At the MS-PBEl level, In12Mn (Im-3, cubic) (external pressure of 3 GPa) shows a R(589 nm) of 84.85 %, a real refractive index (589 nm) of 1.648, a k at 589 nm of 6.041, a real refractive index (193 nm) of 0.207 and a k at 193 nm of 1.917.
Measurements on unstrained ZnSe (wurtzite, P63mc) find a band gap of 2.79 eV (0 K). According to evGW0@r2SCAN, wurtzite ZnSe (P63mc) (-0.75% uniaxial strain along [1-100]) has a calculated Eg^dir of 2.724 eV.